Formula & Space group & Case & experiment & Functional & Remark & Result \\
\hline
Pt$_{2}$SSe$_{3}$ & No. 6 & ultrathin sheet, 1L & - & r²SCAN+rVV10 & - & energy of cleavage 0.35 J/m^2 \\
In₆TeSSe₄ & Cm & nanosheet, 1 layer & - & PBE+D3(BJ) & - & reciprocal of the direction-averaged inverse hole effective mass 0.301 m0 \\
Cs2SiF6 & Fm-3m & (110) surface, 12.5 Å film & - & DFT (r2SCAN) & - & surface energy γ 0.19 J/m^2 \\
ScSiGeNbTe$_{8}$ & No. 8 & - & - & DFT-PBEsol & - & mixing enthalpy with respect to Cm ScGe$_{2}$NbTe$_{8}$ and Cm ScSi$_{2}$NbTe$_{8}$ 7.235 meV/atom \\
ZrSnN$_{2}$Cl$_{2}$ & No. 12 & - & - & LAK & - & electron band mass 0.67 m0 \\
RbBSe$_{3}$ (001) & No. 14 & t$_{film}$ = 8.9 Å & - & HSE06@PBE & - & E$_{vac}$ − E$_{CBM}$ 2.52 eV \\
hcp silver (0001) & No. 194 & t$_{film}$ = 7.3 Å & - & DFT-PBE & doubtful & density of states within about 0.2 eV of the Fermi energy 0.310 states/eV per atom \\
SnPtSe4 & - & sheet & - & DFT-PBEsol & - & lattice parameter a 3.754 Å; b-axis lattice constant 6.486 Å; avg. NN distance r$_{NN}$ 2.539 Å; thickness excluding van der Waals radii 3.000 Å; mean nearest-neighbour (NN) distance of selenium for a coordination number of 3 2.602 Å \\
1T-hafnium disulfide & - & - & - & rev-vdW-DF2 & - & V/N 22.0 Å³ per atom \\
Ni$_{8}$GeSi$_{7}$ & No. 6 & - & - & DFT-PBEsol & doubtful: it includes the strain energy of another functional's geometry & heat of formation -0.55 eV atom⁻¹ \\
In$_{2}$Ga$_{2}$Se$_{3}$Te & - & As at the Se position (As$_{\mathrm{Se}}$) (site 3 of 3) in a sheet, 16.7% As doping & - & DFT-PBEsol & doubtful & workfunction 5.31 eV \\
In$_{2}$GaN$_{3}$ & No. 186 & C at the N position (C$_{\mathrm{N}}$) (next to 1 Ga and 3 In), 16.7% C doping & - & DFT-PBE & - & calculated E$_{LUMO}$ − E$_{HOMO}$ 0.000 eV \\
2H-SiC & P63mc & - & band gap 3.3 eV (2H) & PBE+D3 & - & calculated bandgap energy 2.28 eV \\
α-SnS & Pnma & In substituting for Sn, 6.25% In & undoped SnS (herzenbergite, Pnma): band gap 1.1 eV (indirect) & DFT (LDA) & - & calculated largest spacing between adjacent energy levels near the Fermi level 0.408 eV; calculated E$_{LUMO}$ − E$_{HOMO}$ 0.000 eV \\
Ni & Fm-3m & (111) surface, 14.0 Å film & Ni (Fm-3m): mean surface energy 2.28 J/m² (crystal-vapor) & SevenNet-l3i5 (machine-learned potential) & - & surface energy γ 1.94 J/m^2 \\
ilmenite cadmium titanate & No. 148 & - & formation enthalpy -1186.6 kJ/mol (hexagonal, 298 K) & DFT-PBEsol & - & heat of formation -2.35 eV atom⁻¹ \\